Calculated properties

[r2SCAN+rVV10] Ru(0001)-(2×2) with 0.25 ML of O in hcp sites, surface Ru atom (bonded to H and 9 Ru; 1.2 Å below the adsorbate-free surface's top heavy atom; one of 2 alike) beside intact adsorbed SiMe3(NHSiMe3), θ = 0.99 nm⁻²: internuclear distance of the ruthenium-hydrogen bond = 2.04 Å, minimum Ru–Ru bond length = 2.57 Å, maximum bond distance r_max(Ru–Ru) = 2.72 Å